Computed values

compound & symmetry & system & theory & r_min(Ir–As), charge state q = -1 [angstrom] & off-center displacement of Ir (charge state -1) [angstrom] \\
\hline
CuAu-ordered GaAlAs2 & P-4m2 & Ir on Ga's site, an ordered alloy & HSE06 hybrid DFT & 2.42 & 0.01 \\